Formula  Symmetry  System  Theory  Result  expt.
IrSbTe  No. 31  spin-restricted  r2SCAN+rVV10  mass per unit volume 10.64 g cm⁻³; cohesive energy E_c 4.78 eV/atom  IrSbTe (pyrite type, P213): density = 11.2 g/cm³ (298 K, ordered, X-ray density)
Mg(OH)2  Pna21  -  r2SCAN+rVV10  mass per unit volume 2.56 g cm⁻³; decomposition energy ΔE_d (compound minus competing phases) 50 meV atom⁻¹; cohesive energy E_c 4.30 eV/atom  Mg(OH)2 (P-3m1): density = 2.4 g/cm³ (293 K), cohesive energy = 4.1579 eV per atom (enthalpy of atomisation at 298 K)
RbCaCoH₆  No. 216  -  r2SCAN  mass per unit volume 2.97 g cm⁻³; decomposition energy ΔE_d (compound minus competing phases) 51 meV atom⁻¹; cohesive energy E_c 2.76 eV/atom  -
KNaBe₂F₆  No. 12  -  r2SCAN  mass per unit volume 2.38 g cm⁻³; cohesive energy E_c 4.82 eV/atom  -
Cs₃Cr₂F₁₂  No. 160  -  PBEsol  mass per unit volume 3.53 g cm⁻³; density of states at the Fermi energy 1.79 per eV per atom  -
CsFe₂O₄  No. 5  -  r2SCAN+U  mass per unit volume 3.79 g cm⁻³  -
RbLi₂Br₃  No. 36  -  r2SCAN  mass per unit volume 2.99 g cm⁻³; decomposition energy ΔE_d (compound minus competing phases) 19 meV atom⁻¹; cohesive energy E_c 3.13 eV/atom  -
Li₂CoF₄  No. 2  -  r2SCAN  mass per unit volume 3.60 g cm⁻³; decomposition energy ΔE_d (compound minus competing phases) 33 meV atom⁻¹; cohesive energy E_c 4.37 eV/atom  -
LaRhSiH  No. 129  -  r2SCAN  mass per unit volume 6.66 g cm⁻³; decomposition energy ΔE_d (compound minus competing phases) -21 meV atom⁻¹; cohesive energy E_c 5.10 eV/atom; density of states at the Fermi energy 0.42 per eV per atom  -
Fe₃Ni₃H₂  No. 65  -  r2SCAN  mass per unit volume 8.02 g cm⁻³; decomposition energy ΔE_d (compound minus competing phases) 54 meV atom⁻¹; cohesive energy E_c 4.10 eV/atom; density of states at the Fermi energy 0.40 per eV per atom  -
Sb₂Te₃  No. 59  -  r2SCAN+D4  mass per unit volume 6.77 g cm⁻³; density of states at the Fermi energy 0.502 per eV per atom  Sb2Te3 (R-3m): density = 6.57 g/cm³
Hf₃InB  No. 221  -  PBE  mass per unit volume 11.24 g cm⁻³; decomposition energy ΔE_d (compound minus competing phases) 32 meV atom⁻¹; cohesive energy E_c 5.93 eV/atom; density of states at the Fermi energy 0.51 per eV per atom  -
ZnTe  No. 216  -  r2SCAN  mass per unit volume 5.60 g cm⁻³; decomposition energy ΔE_d (compound minus competing phases) -402 meV atom⁻¹; cohesive energy E_c 2.44 eV/atom  density = 5.64 g/cm³ (300 K), cohesive energy = 109 kcal/mol, or 2.36 eV per atom
Tc₂NiBe₃  No. 194  -  r2SCAN  mass per unit volume 7.75 g cm⁻³; cohesive energy E_c 5.16 eV/atom; density of states at the Fermi energy 0.557 per eV per atom  -
Y₂BiSe₃I₃  No. 59  -  r2SCAN+D4  mass per unit volume 5.09 g cm⁻³; decomposition energy ΔE_d (compound minus competing phases) 16 meV atom⁻¹  -
BeSiN₂  No. 14  -  r2SCAN  mass per unit volume 3.12 g cm⁻³; decomposition energy ΔE_d (compound minus competing phases) 64 meV atom⁻¹; cohesive energy E_c 5.85 eV/atom  BeSiN2 (wurtzite, P63mc): density = 3.24 g/cm³ (calculated from lattice parameters, X-ray)
FeNiP  No. 189  -  r2SCAN  mass per unit volume 7.37 g cm⁻³; decomposition energy ΔE_d (compound minus competing phases) 52 meV atom⁻¹; cohesive energy E_c 4.62 eV/atom; density of states at the Fermi energy 0.16 per eV per atom  -
Na₃SbS₄  No. 50  -  r2SCAN  mass per unit volume 2.54 g cm⁻³; cohesive energy E_c 2.99 eV/atom  -
double perovskite Sr₂AlTaO₆  No. 225  -  r2SCAN  mass per unit volume 6.74 g cm⁻³; decomposition energy ΔE_d (compound minus competing phases) -60 meV atom⁻¹; cohesive energy E_c 6.59 eV/atom  -
PdAl₂S₄  No. 136  -  r2SCAN+rVV10  mass per unit volume 3.19 g cm⁻³; decomposition energy ΔE_d (compound minus competing phases) 55 meV atom⁻¹; cohesive energy E_c 4.44 eV/atom  -
LaRhGe₂  No. 63  -  r2SCAN  mass per unit volume 7.77 g cm⁻³; decomposition energy ΔE_d (compound minus competing phases) -13 meV atom⁻¹; cohesive energy E_c 5.21 eV/atom; density of states at the Fermi energy 0.44 per eV per atom  -
Ni₆B₅  No. 5  -  r2SCAN  mass per unit volume 7.41 g cm⁻³; decomposition energy ΔE_d (compound minus competing phases) 19 meV atom⁻¹; cohesive energy E_c 5.60 eV/atom; density of states at the Fermi energy 0.38 per eV per atom  -
Tl₂Cu₃O₄  No. 65  -  r2SCAN+rVV10  mass per unit volume 7.53 g cm⁻³; cohesive energy E_c 3.85 eV/atom; density of states at the Fermi energy 0.086 per eV per atom  -
Sc₃TaC₄  No. 221  -  r2SCAN  mass per unit volume 6.29 g cm⁻³; decomposition energy ΔE_d (compound minus competing phases) 175 meV atom⁻¹; cohesive energy E_c 6.85 eV/atom; density of states at the Fermi energy 0.40 per eV per atom  -
LiLa₂HO₃  No. 71  -  r2SCAN  mass per unit volume 6.38 g cm⁻³; decomposition energy ΔE_d (compound minus competing phases) -17 meV atom⁻¹; cohesive energy E_c 5.69 eV/atom  density = 6.4 g/cm³ (orthorhombic, approximate value)
K3SbSe4  I-43m  -  r2SCAN+rVV10  mass per unit volume 3.70 g cm⁻³; decomposition energy ΔE_d (compound minus competing phases) -29 meV atom⁻¹; cohesive energy E_c 3.07 eV/atom  -
Ta2VCo3  P63/mmc  -  r2SCAN  mass per unit volume 12.61 g cm⁻³; cohesive energy E_c 5.98 eV/atom; density of states at the Fermi energy 0.865 per eV per atom  -
Li₃PaO₄  No. 13  -  r2SCAN  mass per unit volume 5.87 g cm⁻³; cohesive energy E_c 5.66 eV/atom  -
TiPtBe2  Fm-3m  -  r2SCAN  mass per unit volume 9.34 g cm⁻³; cohesive energy E_c 5.11 eV/atom; density of states at the Fermi energy 0.53 per eV per atom  -
ordered Cs₁.₅Li₁.₅As  No. 166  -  r2SCAN+rVV10  mass per unit volume 3.55 g cm⁻³; decomposition energy ΔE_d (compound minus competing phases) 24 meV atom⁻¹; cohesive energy E_c 2.30 eV/atom  -
Sr₂Nb₅O₁₀  No. 38  -  r2SCAN  mass per unit volume 5.66 g cm⁻³; decomposition energy ΔE_d (compound minus competing phases) 7 meV atom⁻¹; cohesive energy E_c 6.65 eV/atom; density of states at the Fermi energy 0.12 per eV per atom  -
Y(OH)₂I  No. 11  -  r2SCAN+rVV10  mass per unit volume 4.86 g cm⁻³; decomposition energy ΔE_d (compound minus competing phases) 2 meV atom⁻¹; cohesive energy E_c 4.77 eV/atom  -